DFT results

[r²SCAN] Rh2ZnIn5 (No. 84), neutral point defect In_Zn, 32-atom cell, from the pure elements: ΔE_f = 0.04 eV
[PET-OMat-S (machine-learned potential)] MgRuO4 (No. 30), neutral point defect Ru_Mg, 24-atom cell, from the pure elements: ΔE_f = 2.10 eV
[r²SCAN] InAl3P2As2 (No. 38), neutral point defect Va_As (next to 4 Al), 32-atom cell, from the pure elements: ΔE_f = 4.74 eV
[HSE] Ga2O3 (R3m), neutral O vacancy (site 3 of 3), 35-atom cell, Ga-rich (remark: doubtful: it includes the strain energy of another functional's geometry): ΔE_f = 2.13 eV
[r²SCAN] Hf5Cu3 (No. 123), neutral point defect Cu_Hf (8-fold site), 32-atom cell, Hf-rich: ΔE_f = 0.94 eV
[r²SCAN] MgVI4, neutral I-on-V antisite in a sheet, 36-atom cell, from the pure elements: ΔE_f = 4.29 eV
[r2SCAN+D3(BJ)] Cd2HgS3 (No. 186), neutral point defect S_Hg, 36-atom cell, from the pure elements: ΔE_f = 1.99 eV
[PET-MAD-S 1.6 (machine-learned potential)] Mo5RuAl2 (No. 115), neutral point defect Al_Ru, 32-atom cell, from the pure elements: ΔE_f = 0.50 eV
[r²SCAN] ZnIn2S4, neutral point defect Va_Zn in a sheet, 28-atom cell, from the pure elements (remark: doubtful: it includes the strain energy of another functional's geometry): ΔE_f = 4.19 eV
[DFT-LDA] PtNi5Se8 (No. 119), neutral point defect Va_Ni (6-fold site), 28-atom cell, from the pure elements (remark: doubtful: it includes the strain energy of another functional's geometry): ΔE_f = 1.49 eV
[SevenNet-0 (machine-learned potential)] LaCoC (P42/mmc), neutral Co vacancy, 24-atom cell, from the pure elements: ΔE_f = 1.68 eV
[GGA-PBEsol] Ge2Si3 (No. 119), neutral point defect Ge_i, 50-atom cell, Si-rich: ΔE_f = 3.40 eV
[r²SCAN] In2Al4P5As (No. 156), neutral point defect Va_Al (site 3 of 4), 48-atom cell, from the pure elements: ΔE_f = 4.94 eV
[DFT-LDA] MgZn6Se5Te2 (No. 160), neutral point defect Va_Se (site 5 of 5), 42-atom cell, from the pure elements (remark: doubtful: it includes the strain energy of another functional's geometry): ΔE_f = 4.12 eV
[r²SCAN] FeCo7 (No. 225), neutral point defect Va_Fe, 32-atom cell, Fe-rich: ΔE_f = 2.04 eV
[PET-OMat-S (machine-learned potential)] TaTe5 (No. 63), neutral point defect Ta_Te (2-fold site), 36-atom cell, Ta-rich (remark: doubtful: it includes the strain energy of another functional's geometry): ΔE_f = 1.17 eV
[r²SCAN] ZrCuSi2 (No. 129), neutral point defect Si_Cu, 32-atom cell, from the pure elements: ΔE_f = 0.18 eV
[DFT-LDA] PdAu7Ag4 (No. 2), neutral point defect Va_Ag (next to 3 Ag and 9 Au), 24-atom cell, from the pure elements (remark: doubtful: it includes the strain energy of another functional's geometry): ΔE_f = 1.73 eV
[HSE] Rh4Ni (No. 87), neutral point defect Va_Rh, 30-atom cell, Rh-rich (remark: doubtful: it includes the strain energy of another functional's geometry): ΔE_f = 1.87 eV
[r2SCAN+D3(BJ)] Hf3Zr2Se6Te4 (No. 156), neutral point defect Va_Zr (site 2 of 2), 45-atom cell, from the pure elements (remark: doubtful): ΔE_f = 5.17 eV
[rev-vdW-DF2] NbPtS3Se (No. 6), neutral point defect Va_Pt, 24-atom cell, from the pure elements: ΔE_f = 1.01 eV
[r2SCAN+rVV10] Pt5Se8Te2 (No. 164), neutral point defect Se_Pt (site 2 of 3), 45-atom cell, from the pure elements (remark: doubtful: it includes the strain energy of another functional's geometry): ΔE_f = 1.86 eV
[r2SCAN+D3(BJ)-ATM] Na2LiTlCl6 (R3), neutral Na vacancy (site 2 of 2), 40-atom cell, from the pure elements (remark: doubtful: it includes the strain energy of another functional's geometry): ΔE_f = 5.60 eV
[optB88-vdW] Ge3Sb2Se2Te4 (No. 8), neutral point defect Se_Ge (site 2 of 3), 33-atom cell, from the pure elements (remark: doubtful: it includes the strain energy of another functional's geometry): ΔE_f = 1.23 eV
[r2SCAN+SOC] Ca2Cu3NiAs4 (P-4m2), neutral Cu vacancy (5-fold site), 30-atom cell, from the pure elements (remark: doubtful: it includes the strain energy of another functional's geometry): ΔE_f = 0.20 eV
[r²SCAN] NiAuCu2Zn4 (R-3m), neutral Au vacancy, 32-atom cell, from the pure elements: ΔE_f = 0.70 eV
[MS-B86bl] RbNaPtF6 (P312), neutral F interstitial, 27-atom cell, from the pure elements (remark: doubtful: it includes the strain energy of another functional's geometry): ΔE_f = 0.62 eV
[GGA-PBEsol] TaCr3Al2C2 (P3m1), neutral C vacancy (next to 3 Cr and 3 Ta), 32-atom cell, from the pure elements: ΔE_f = 1.43 eV
[GGA-PBEsol] Co2PtPdSi2 (P4mm), neutral Si vacancy (next to 4 Co, 1 Pd and 4 Pt), 24-atom cell, from the pure elements: ΔE_f = 3.40 eV
[r2SCAN+rVV10] HfMn3Pt12 (No. 123), neutral point defect Va_Pt (site 3 of 5), 32-atom cell, from the pure elements (remark: doubtful: it includes the strain energy of another functional's geometry): ΔE_f = 2.23 eV
[rMS-RPBEl] Pd3Se4 (No. 166), neutral point defect Va_Se (site 1 of 2), 28-atom cell, Pd-rich (remark: doubtful: it includes the strain energy of another functional's geometry): ΔE_f = 0.82 eV
[r²SCAN] Ga6NAs4Sb (No. 8), neutral point defect Va_Ga (site 3 of 6), 36-atom cell, from the pure elements: ΔE_f = 1.80 eV